First-principles data

The Sn_Sc defect in Ge₂Sc₂Te₅ (space group No. 164) (1 in 8) was studied in rVV10, where its energy of substitution equals 2.3 eV.
Within PBE+D3(BJ), the As_Sb defect (site 1 of 3) in BiSbTe₂ (space group No. 156) (1 in 9) (remark: doubtful) is found to have an energy of substitution of 0.1 eV.
The Ba_La defect in tetragonal lanthanum carbide (1 in 8) was studied in PBE, where its energy of substitution equals 1.3 eV.
Within optB88-vdW, Sb substituting for Te in HfSTe (space group P3m1) (1 in 9) (remark: doubtful: it includes the strain energy of another functional's geometry) is found to have an energy of substitution of 1.4 eV.
The Fe_V defect in Cu3Au-type VPt₃ (1 in 8) was studied in MACE-MPA-0 (machine-learned potential), where its energy of substitution equals 0.7 eV.
The Hg_Cd defect in Li-Cd-Pb compound Li₂CdPb (space group No. 225) (1 in 8) was studied in PBE, where its energy of substitution equals -0.2 eV.
Zn substituting for Li in LiF (space group I4/mmm) (under +0.5% of biaxial strain in the (001) plane, 1 in 16) was studied in PBE, where its energy of substitution equals 5.3 eV.
The B_C defect (site 2 of 3) in Zr₈C₃N₅ (space group No. 8) (1 in 9) was studied in PET-OMAD-S (machine-learned potential), where its energy of substitution equals 1.0 eV.
W substituting for Nb in ScNbSi4 (space group I4/mmm) (1 in 4) was studied in PET-OMAD-S (machine-learned potential), where its energy of substitution equals 1.5 eV.
The P_S defect (site 5 of 6) in ordered W₀.₇₅Mo₀.₂₅S₁.₅Se₀.₅ (space group No. 6) (1 in 12) was studied in r2SCAN+rVV10 (remark: doubtful: it includes the strain energy of another functional's geometry), where its energy of substitution equals 1.8 eV.
The Te_As defect in tetragonal BaZn₂As₂ (1 in 10) was studied in PBEsol, where its energy of substitution equals 0.3 eV.
Within SevenNet-0 (machine-learned potential), the O_N defect in wurtzite indium mononitride (1 in 18) is found to have an energy of substitution of -2.6 eV.
Within PBEsol, the Pb_Sb defect in pyrargyrite (silver orthothioantimonite) (1 in 4) is found to have an energy of substitution of 0.0 eV.
Cd substituting for Ga (site 5 of 5) in Ga5AlN6 (space group P3m1) (1 in 20) was studied in r2SCAN+rVV10, where its energy of substitution equals 4.1 eV.
The Sc_Zr defect in ordered Hf₀.₆Zr₀.₄N (space group No. 12) (1 in 6) was studied in PBE (remark: doubtful), where its energy of substitution equals -0.6 eV.
The P_Se defect in ordered CdS₀.₅Se₀.₅ (space group No. 115) (1 in 8) was studied in PBEsol, where its energy of substitution equals 2.1 eV.
Within PBE, the Te_Se defect in chalcopyrite copper aluminum selenide (1 in 16) (remark: doubtful: it includes the strain energy of another functional's geometry) is found to have an energy of substitution of 0.8 eV.
Within LDA, the Li_Zn defect in kesterite Cu₂ZnGeTe₄ (1 in 5) (remark: doubtful: it includes the strain energy of another functional's geometry) is found to have an energy of substitution of -0.6 eV.
The Sb_Si defect in yttrium ruthenium silicide YRu₂Si₂ (space group No. 139) (1 in 10) was studied in AM05 (remark: doubtful: it includes the strain energy of another functional's geometry), where its energy of substitution equals 1.3 eV.
Mg substituting for Sb (site 1 of 2) in Bi2Sb2STe5 (space group Cm) (1 in 6) was studied in LDA (remark: doubtful: it includes the strain energy of another functional's geometry), where its energy of substitution equals -1.0 eV.
The F_O defect (next to 2 Sb) in TaSbO₅ (space group No. 6) (1 in 20) was studied in r2SCAN (remark: doubtful: it includes the strain energy of another functional's geometry), where its energy of substitution equals -0.5 eV.
The C_N defect (next to 3 Al and 1 In) in scandium indium aluminum nitride Sc₂InAl₃N₆ (space group No. 157) (1 in 18) was studied in MACE-MPA-0 (machine-learned potential), where its energy of substitution equals 2.8 eV.
Within PBEsol, the F_O defect in rutile-type ruthenia (1 in 16) is found to have an energy of substitution of -0.3 eV.
The Sc_Y defect (site 1 of 2) in ordered Y₂Hf₀.₅Zr₀.₅O₅ (space group No. 38) (1 in 8) was studied in LDA (remark: doubtful: it includes the strain energy of another functional's geometry), where its energy of substitution equals 0.3 eV.
P substituting for Se in W2S3Se (space group P3m1) (1 in 4) was studied in LDA (remark: doubtful: it includes the strain energy of another functional's geometry), where its energy of substitution equals 1.2 eV.
The In_Si defect (site 9 of 9) in CSi₃ (space group No. 6) (1 in 18) was studied in r2SCAN (remark: doubtful: it includes the strain energy of another functional's geometry), where its energy of substitution equals 0.2 eV.
The Cd_B defect in calcite-type gallium orthoborate (1 in 8) was studied in PBE, where its energy of substitution equals 8.1 eV.
Within PBE, the Sc_W defect in ordered W₀.₅Mo₀.₅SSe (space group No. 187) (1 in 4) (remark: doubtful: it includes the strain energy of another functional's geometry) is found to have an energy of substitution of -0.2 eV.
Within PET-OMAD-S+D3(BJ) (machine-learned potential), the S_Se defect in antimony selenide iodide (space group No. 14) (1 in 12) is found to have an energy of substitution of -0.3 eV.
Within r2SCAN+D3(BJ)-ATM, the Mo_Nb defect (site 2 of 2) in NbSiC₂ (space group No. 156) (1 in 8) is found to have an energy of substitution of 0.9 eV.
Within PET-OMat-S (machine-learned potential), Cu substituting for Zn in rock-salt ZnO (space group Fm-3m) (1 in 16) is found to have an energy of substitution of 1.9 eV.
Within MACE-MPA-0 (machine-learned potential), the O_N defect in rock salt zirconium(III) nitride (1 in 16) is found to have an energy of substitution of -1.6 eV.